{"formula": "parallel-plate capacitor of wurtzite-type Al0.86B0.14N(0001) with both Mo(111) plates grounded", "case": "8 cation planes thick, ordered alloy with zigzag chains of the rarer cation, bcc Mo strained to fit the film, abrupt single-domain model, at the interface that the polarization points away from", "xc": "r2SCAN+rVV10", "remark": "not checked against measurements", "areal density of Al(film)–Mo(electrode) contacts [per nm²]": 16.1, "minimum d(Al–Mo) across the interface (film Al, electrode Mo) [Å]": 2.83, "mean interfacial bond length between film Al and electrode Mo [Å]": 2.98}